First-principles data

A surface O atom (bonded to H and 2 Al, and to B of the adsorbate; level with the adsorbate-free surface's top heavy atom) beside the adsorbed product of the step O-H* + O-BCl2* → (O)2BCl* + HCl (earlier: BCl3 binds at O-H and loses Cl as HCl) on hydroxylated α-Al2O3(0001) slab carrying 15.3 bridging OH groups per square nanometer of surface (coverage 0.73 per nm²) was studied in r2SCAN+rVV10 (remark: the product may have lower forms), where its O-H bond distance equals 0.97 Å, its shortest O-Al bond distance equals 1.93 Å, its largest bond length d(O–Al) equals 2.13 Å and its r(O_surf–B_ads) equals 1.67 Å. A surface O atom (bonded to H and Si, and to Mo of the adsorbate; donating an H bond to O; 0.1 Å below the adsorbate-free surface's top heavy atom) beside intact adsorbed MoCl5 on amorphous SiO2 with 4.1 OH groups/nm² (coverage 0.69 per nm²) was studied in r2SCAN+rVV10 (remark: one small patch, and a learned potential made the glass; the surface is metastable, as it has a lower form), where its O-H bond distance equals 1.02 Å, its O-Si bond distance equals 1.64 Å, its r(O_surf–Mo_ads) equals 2.23 Å and its H···O distance of the donated hydrogen bond equals 1.49 Å. A surface O atom (bonded to H, and to In of the adsorbate; accepting 2 H bonds from O, donating an H bond to O; 1.3 Å above the adsorbate-free surface's top heavy atom) beside reacted InMe3 (split into C2H7InO (with OH from the slab, with no bond to the surface) and CH3 (on Si)) on (111) face of silicon in which each topmost atom carries one OH (coverage 0.87 per nm²) was studied in r2SCAN+rVV10 (remark: an idealized termination; other products may be lower), where its O-H bond distance equals 0.97 Å, its r(O_surf–In_ads) equals 2.10 Å, its closest H···acceptor contact distance in hydrogen bonds received from O–H groups equals 1.62 Å and its H···O distance of the donated hydrogen bond equals 1.84 Å. Within r2SCAN+rVV10, a surface O atom (bonded to H and 2 Zn; 0.1 Å above the adsorbate-free surface's top heavy atom; one of 2 alike) beside the adsorbed product of the step O-H* + Hf(NMe2)4 → O-Hf(NMe2)3* + HNMe2 on hydroxylated (0001) surface of wurtzite ZnO with 5.6 bridging OH groups per nm² (coverage 0.92 per nm²) (remark: the slab has an unscreened polarization field; the product may have lower forms) is found to have an O-H bond distance of 0.97 Å, a shortest O-Zn bond distance of 2.02 Å and a largest bond length d(O–Zn) of 2.03 Å. An O atom (in OH; bonded to H, and to 3 Ta of the surface; one of 2 alike) of reacted H2O2 (split into 2 × OH (on Ta)) on bare Ta(110) slab (coverage 0.81 per nm²) was studied in r2SCAN+rVV10 (remark: other products may be lower), where its O-H bond distance equals 0.96 Å, its min. O-Ta bond length (to surface) equals 2.18 Å, its maximum bond length r_max(O–Ta_surf) equals 2.23 Å and its height h above the top non-H atom of the adsorbate-free slab equals 1.4 Å. An O atom (bonded to H and C; donating an H bond to O) of intact adsorbed HCOOH on HfO2(001) (monoclinic, aminated, 3.8 bridging NH2 + 3.8 bridging OH per nm²) (coverage 0.95 per nm²) was studied in r2SCAN+rVV10 (remark: the surface is metastable, as it has a lower form; at best metastable, as a reacted form is lower), where its O-H bond distance equals 1.03 Å, its O-C bond distance equals 1.30 Å, its H···O distance of the donated hydrogen bond equals 1.57 Å and its height h above the top non-H atom of the adsorbate-free slab equals 1.7 Å. Within r2SCAN+rVV10, a surface O atom (bonded to H and Zr, and to Sn of the adsorbate; accepting an H bond from O; 0.4 Å above the adsorbate-free surface's top heavy atom) beside intact adsorbed Sn(NMe2)4 on ZrO2(-111) (monoclinic, hydroxylated, bridging OH at 4.5 nm⁻²) (coverage 0.75 per nm²) (remark: a bond of the surface opens) is found to have an O-H bond distance of 0.96 Å, an O-Zr bond distance of 2.17 Å, a r(O_surf–Sn_ads) of 2.27 Å and a H···A hydrogen-bond length (accepted from O) of 2.24 Å.